Compound, Space group, Theory, Plasmonic quality −ε1/ε2 at 300 nm, Reflectance at 300 nm [%], Transmittance of daylight through a film 10 nm thick [%], Contrast of the reflectance between polarisations at 300 nm [points]
Li2CdGe3, I-42d, DFT-r2SCAN, 0.32, 57, 26, 6
monoclinic tantalum diantimonide, #12, DFT-r2SCAN, 0.04, 55, 20, 9
SnSbTe, P-3m1, DFT-r2SCAN, 1.20, 67, 15, 5
Ca3Mg4Si4, Immm, DFT-r2SCAN, 0.67, 61, 15, 7
hexagonal YMgGa, #189, DFT-r2SCAN, 0.42, 48, 18, 1
β-calcium digermanide, -, DFT-r2SCAN, 0.23, 54, 21, 22